Calculated properties

Cr5Se6S2 [No. 164]; r2SCAN; spontaneous magnetization: 0.37 T; spin polarisation P(EF): 74 %
Hf3O [No. 182]; r2SCAN; Vzz(Hf): 6.94 ×10²¹ V/m²; EFG asymmetry (Hf): 0.62; absolute value of eQV_zz/h at the hafnium nucleus: 566 MHz; Hf NQR frequency ν_NQR (highest line): 116 MHz; Vzz(O): -0.58 ×10²¹ V/m²; EFG asymmetry (O): 0.00